Simulation summary

compound; symmetry; case; functional; remark; result
amorphous oxide of In and Zn in the atomic ratio 1:3; -; "O atom (neighbours Zn at 1.93 Å (which has 4 O), Zn at 2.08 Å (4 O), In at 2.13 Å (4 O), In at 2.48 Å (6 O); 1.81 Å from the defect) at an O vacancy (charge +2; the missing O was bonded to 4 In; nearest metals In at 2.2 Å, In at 2.5 Å, In at 2.6 Å, In at 2.6 Å and Zn at 2.9 Å)"; HSE06 ΔSCF on r2SCAN geometries; "not checked against measurements; a learned potential made the glass; without the cell's charged background, about 0.2 eV higher per unit of positive charge"; O 1s core-level binding energy shift relative to the O average in the defect-free film 0.92 eV
amorphous indium gallium zinc oxide with an atomic ratio of In:Ga:Zn = 3:1:2; -; "O atom (neighbours Zn at 1.92 Å (which has 4 O), Zn at 2.08 Å (4 O), In at 2.17 Å (6 O), In at 2.24 Å (5 O); 1.94 Å from the defect) at an O vacancy (charge +2; the missing O was bonded to 2 In and 1 Zn; nearest metals Zn at 2.0 Å, In at 2.3 Å, In at 2.6 Å, Ga at 3.2 Å and Zn at 3.3 Å)"; r2SCAN ΔSCF; "not checked against measurements; a learned potential made the glass; without the cell's charged background, about 0.2 eV higher per unit of positive charge"; O 1s core-level binding energy shift relative to the O average in the defect-free film 0.56 eV
monoclinic InGaZnO₄; P2/m, no. 10; N_{O}-Va_{O}, Ga and Zn ordered in rows, charge -1, on the O site with 2 Ga at 1.88 to 2.15 Å and 2 Zn at 1.97 Å and the O site with 2 Ga at 1.90 Å and 2 Zn at 1.99 to 2.34 Å, atom: O with 2 Ga at 1.85 to 2.29 Å and 2 Zn at 1.93 to 2.03 Å, 2.8 Å from the defect; HSE06 ΔSCF on r2SCAN geometries; such values missed their lab check; "O 1s BE shift referenced to the same crystallographic site in the pristine host -0.91 eV; O 1s XPS chemical shift vs. the mean of all oxygen sites in the defect-free crystal -0.85 eV"
amorphous Al₂O₃ film on a β-Ga₂O₃(2̄01) substrate; -; "O atom (bonded to 3 Al at 1.75 to 1.87 Å; 3.0 Å from the defect's centre; 3.4 Å into the amorphous Al2O3 from the interface) at an O vacancy (charge +2; 5.4 Å into the amorphous Al2O3 from the interface) in a stack"; r2SCAN ΔSCF on HSE06 geometries; "atoms' shifts narrowly missed their lab check; one small model of the interface; the glass has partly ordered; includes a wider rearrangement of the stack; atoms move off their sites; includes this model's interface dipole"; core-level O 1s binding-energy shift (relative to the mean line inside the β-Ga2O3 without the defect) 1.02 eV
SiO₂ (amorphous, 4.1 surface OH per nm²); -; "O atom (in C4H10AlO; bonded to C and Al; accepting an H bond from O) of reacted AlMe2(OiPr) (split into C4H10AlO (on O) and CH3 (on Si)), θ = 0.69 nm⁻²"; HSE06 ΔSCF on r2SCAN+rVV10 geometries; "not checked against measurements; one small patch, and a learned potential made the glass; the surface is metastable, as it has a lower form; other products may be lower"; ΔBE(O 1s) vs. O bonded to C and Al in AlMe2(OiPr)(g) 0.66 eV
half-monolayer (2×1) phase of O in triply coordinated sites on Mo(110); -; O atom (bonded to C, and to Mo of the surface) of intact adsorbed CO2, θ = 0.89 nm⁻²; RPBE ΔSCF on r2SCAN+rVV10 geometries; not checked against measurements; BE(O 1s) + Φ(adsorbate-free surface) − BE(O 1s, O bonded to C in CO₂ gas) -5.81 eV
nitrided SiO2 on the polar faces of 4H-SiC; -; "O atom (bonded to 1 H at 0.97 Å and 1 Si at 1.60 Å with an angle of 125°; bonded to the added H; 1.2 Å into the amorphous SiO2 from the interface at the C face (000-1) of 4H-SiC) at interstitial H (charge 0; spin moment 1 μB; 1.0 Å into the amorphous SiO2 from the interface at the C face (000-1) of 4H-SiC) in a stack"; PBEsol ΔSCF on HSE06 geometries; "atoms' shifts narrowly missed their lab check; one small model of the interface; the mean of any spin-split line; the H stays a proton, with its electrons on the stack's own atoms"; O 1s binding energy shift with respect to the same atom without the defect -0.14 eV
pair of Mo(110) electrodes separated by amorphous Al₂O₃; -; "O atom (bonded to 3 Al at 1.76 to 1.82 Å; 4.9 Å into the amorphous Al2O3 from the electrode's outer plane) in a stack"; PBEsol ΔSCF on r2SCAN geometries; "atoms' shifts narrowly missed their lab check; one small model of the interface; the stack has a lower, rebuilt form; the shift's zero is unsure by a few tenths of an eV"; "core-level shift (CLS) of O 1s from its mean binding energy in amorphous Al₂O₃ between 3 and 5.5 Å from the metal 0.58 eV; initial-state contribution to the O 1s core-level shift relative to the mean line in the amorphous Al₂O₃ at 3 to 5.5 Å from the metal 0.09 eV; electronic relaxation contribution to the O 1s BE shift vs. the average over oxygen atoms 3 to 5.5 Å from the metal in amorphous Al₂O₃ 0.49 eV"
bare Ir(111); -; "O atom (in Cl3MoO; bonded to Mo, and to Ir of the surface) of reacted MoOCl4 (split into Cl3MoO (on Ir) and Cl (on Ir)), coverage 0.98 per nm²"; PBEsol ΔSCF on r2SCAN+rVV10 geometries; "not checked against measurements; other products may be lower"; BE(O 1s) + Φ(adsorbate-free surface) − BE(O 1s, O bonded to Mo in MoOCl₄ gas) -3.09 eV
HfO₂/SiO₂ on strained Si₀.₇₅Ge₀.₂₅(001) lattice-matched in plane to Si; -; "O atom (bonded to 2 Si at 1.59 to 1.67 Å with an angle of 138°; 3.4 Å from the defect's centre; 0.8 Å into the amorphous SiO2 from the Si0.75Ge0.25/SiO2 interface at the channel's lower face) at a Si dangling bond (backed by two Ge and one Si) (charge -1; 0.3 Å into the Si0.75Ge0.25 from the Si0.75Ge0.25/SiO2 interface at the channel's lower face) in a stack"; HSE06 ΔSCF; "atoms' shifts narrowly missed their lab check; one small model of the interface; the alloy is an ordered stand-in"; O 1s XPS peak shift on the binding-energy scale, measured from the mean position inside the defect-free amorphous SiO₂ covering the top of the channel -1.24 eV
zincite (ZnO); -; Ge_{Zn} center, charge +2, atom: O with 1 Ge at 1.79 Å and 3 Zn at 2.11 to 2.13 Å, 1.8 Å from the defect; HSE06 ΔSCF on r2SCAN geometries; such values missed their lab check; ΔBE(O 1s) vs. defect-free bulk 2.19 eV
film of HfO₂ on SiO₂-covered Si(110); -; "O atom (bonded to 2 Si at 1.62 to 1.64 Å with an angle of 140°; 3.3 Å from the defect's centre; 0.6 Å into the amorphous SiO2 from the Si/SiO2 interface at the channel's lower face) at a Si dangling bond (backed by three Si, a centre of the Pb family) (charge +1; 1.2 Å into the Si from the Si/SiO2 interface at the channel's lower face) in a stack"; r2SCAN ΔSCF on HSE06 geometries; "atoms' shifts narrowly missed their lab check; one small model of the interface; a final state kept from drawing electrons into an empty level"; O 1s XPS peak shift on the binding-energy scale, measured from the mean position inside the defect-free amorphous SiO₂ covering the top of the channel -0.43 eV
amorphous indium gallium zinc oxide with an atomic ratio of In:Ga:Zn = 4:1:1; -; "O atom (neighbours Ga at 1.88 Å (which has 4 O), Zn at 1.94 Å (4 O), In at 2.22 Å (5 O), In at 2.52 Å (6 O); 2.63 Å from the defect) at an O vacancy holding one H (charge +1; as H on metal; the missing O was bonded to 2 In, 1 Ga and 1 Zn; nearest metals Ga at 2.0 Å, Zn at 2.2 Å, In at 2.4 Å, In at 2.6 Å and In at 2.8 Å)"; HSE06 ΔSCF on r2SCAN geometries; "not checked against measurements; a learned potential made the glass; without the cell's charged background, about 0.2 eV higher per unit of positive charge"; O 1s core-level binding energy shift relative to the O average in the defect-free film 0.90 eV
bare CoSi₂(111) slab whose topmost trilayer is Si–Co–Si; -; O atom (bonded to C, and to Si of the surface) of intact adsorbed Mo(CO)6, θ = 0.91 nm⁻²; PBEsol ΔSCF on r2SCAN+rVV10 geometries; "not checked against measurements; at best metastable, as a reacted form is lower"; core-level shift (CLS) of O 1s, after addition of the surface's pre-adsorption work function, with respect to O bound to C in the free hexacarbonylmolybdenum(0) molecule -2.49 eV
amorphous indium gallium zinc oxide with an atomic ratio of In:Ga:Zn = 4:2:3; -; O atom (neighbours Ga at 1.88 Å (which has 4 O), Zn at 1.97 Å (4 O), Zn at 2.08 Å (4 O), In at 2.18 Å (6 O)), quenched structure 5, no defects; r2SCAN ΔSCF; "not checked against measurements; a learned potential made the glass"; O 1s core-level binding energy shift relative to the O average in the defect-free film 0.37 eV
amorphous oxide of Ga and Zn in the atomic ratio 1:2; -; O atom (neighbours Ga at 1.88 Å (which has 4 O), Zn at 1.95 Å (4 O), Zn at 1.99 Å (4 O)), quenched structure 2, no defects; LAK ΔSCF on r2SCAN geometries; "not checked against measurements; a learned potential made the glass"; O 1s core-level binding energy shift relative to the O average in the defect-free film -0.57 eV
clean (110)-oriented RuAl surface; -; "O atom (bonded to C, and to Ru of the surface; one of 3 alike) of intact adsorbed tricarbonyl(2,3-dimethylbutadiene)ruthenium, θ = 1.00 nm⁻²"; PBEsol ΔSCF on r2SCAN+rVV10 geometries; "not checked against measurements; at best metastable, as a reacted form is lower"; O 1s XPS chemical shift with respect to O bound to C in gas-phase Ru(DMBD)(CO)₃, aligned to the vacuum level by adding the adsorbate-free surface's work function -3.25 eV
monoclinic Ga₂O₃; -; As_{Ga} center, charge 0, on the Ga site with 6 O at 1.94 to 2.07 Å, atom: O with 3 Ga at 1.84 to 1.97 Å and 1 As at 2.38 Å, 2.4 Å from the defect; HSE06 ΔSCF on r2SCAN geometries; such values missed their lab check; "O 1s BE shift referenced to the same crystallographic site in the pristine host -0.54 eV; O 1s XPS chemical shift vs. the mean of all oxygen sites in the defect-free crystal -0.44 eV"
amorphous indium gallium zinc oxide with an atomic ratio of In:Ga:Zn = 1:1:4; -; "O atom (neighbours Ga at 1.85 Å (which has 4 O), Ga at 1.88 Å (3 O), Zn at 2.01 Å (5 O); 2.78 Å from the defect) at an O vacancy (charge 0; the missing O was bonded to 1 In, 1 Ga and 1 Zn; nearest metals Ga at 1.4 Å, In at 1.8 Å, Zn at 2.5 Å, In at 3.5 Å and In at 3.5 Å)"; HSE06 ΔSCF on r2SCAN geometries; "not checked against measurements; a learned potential made the glass"; O 1s core-level binding energy shift relative to the O average in the defect-free film -0.28 eV
amorphous oxide of In and Zn in the atomic ratio 1:5; -; "O atom (neighbours Zn at 1.97 Å (which has 3 O), Zn at 1.97 Å (4 O), Zn at 1.98 Å (4 O), In at 2.13 Å (5 O); 3.66 Å from the defect) at an O vacancy holding one H (charge +1; as H on metal; the missing O was bonded to 1 In and 3 Zn; nearest metals Zn at 1.9 Å, Zn at 2.0 Å, In at 2.4 Å, Zn at 2.8 Å and Zn at 3.1 Å)"; LAK ΔSCF on r2SCAN geometries; "not checked against measurements; a learned potential made the glass; without the cell's charged background, about 0.2 eV higher per unit of positive charge"; O 1s core-level binding energy shift relative to the O average in the defect-free film 0.63 eV
SiO2 on Si0.75Ge0.25(001) strained to Si; -; "O atom (bonded to 2 Si at 1.59 to 1.74 Å with an angle of 125°; 3.4 Å from the defect's centre; 1.4 Å into the amorphous SiO2 from the interface) at an O vacancy with added F (charge -1; 3.8 Å into the amorphous SiO2 from the interface) in a stack"; HSE06 ΔSCF; "atoms' shifts narrowly missed their lab check; one small model of the interface; the alloy is an ordered stand-in"; O 1s binding energy shift with respect to the same atom without the defect -1.27 eV
amorphous indium gallium zinc oxide with an atomic ratio of In:Ga:Zn = 1:1:2; -; O atom (neighbours Ga at 1.82 Å (which has 4 O), Zn at 1.89 Å (3 O), In at 2.11 Å (6 O)), quenched structure 4, no defects; LAK ΔSCF on r2SCAN geometries; "not checked against measurements; a learned potential made the glass"; O 1s core-level binding energy shift relative to the O average in the defect-free film -0.16 eV
a-Al₂O₃/a-In₃GaZn₂O₈ stack; -; "O atom (bonded to 3 Al at 1.74 to 2.02 Å; 4.8 Å from the defect's centre; 0.2 Å into the amorphous Al2O3 from the interface) at an O vacancy with added NH (charge 0; 1.1 Å into the amorphous In3GaZn2O8 from the interface) in a stack"; HSE06 ΔSCF; "atoms' shifts narrowly missed their lab check; one small model of the interface"; O 1s binding energy shift with respect to the same atom without the defect 0.40 eV
amorphous oxide of Ga and Zn in the atomic ratio 5:1; -; "O atom (neighbours Ga at 1.88 Å (which has 4 O), Ga at 1.92 Å (5 O), Zn at 1.93 Å (5 O); 2.4 Å from the defect) at interstitial H (charge -1; as H on metal; nearest metals Ga at 1.7 Å, Ga at 2.0 Å, Ga at 2.5 Å, Zn at 2.9 Å and Ga at 3.1 Å)"; r2SCAN ΔSCF; "not checked against measurements; a learned potential made the glass; usually not the lowest form at this charge; without the cell's charged background, about 0.2 eV higher per unit of positive charge"; O 1s core-level binding energy shift relative to the O average in the defect-free film -0.97 eV